Computed values

Task: estimate the PBEsol result for CoPt2IrTe6 (R3m, #160).
Answer: net spin moment 0.00 μB/atom

Q: What does r2SCANh give for LiRhS2 (P3m1, #156)?
A: The net spin moment is 0.00 μB/atom.

Q: What does r²SCAN give for AlVO4 (Cmcm)?
A: The ΔEf is -2.84 eV/atom.

Q: What does r2SCANh give for GeWO4 (Pnna)?
A: The calculated Eg^dir is 2.32 eV, the calculated fundamental gap including spin–orbit effects is 2.25 eV, the crystal density is 6.80 g/cm3 and the energy above the convex hull of competing phases is 78 meV/atom.

Q: What does r2SCAN+U give for MgFe2Al2GeV2O12 (R3)?
A: The highest magnetic moment on any atom is 3.90 μ_B and the saturation magnetic polarisation Js is 0.36 T.

Q: What does r²SCAN give for VWSn2 (C2/m)?
A: The ΔEf is -0.02 eV/atom.

Task: estimate the HSE06 result for Gd3Al5O12 (P-3m1, #164).
Answer: volume per atom 11.3 A^3/atom

Q: What does r²SCAN give for Ga3N2 (P-3m1)?
A: The ΔEf is -0.34 eV/atom.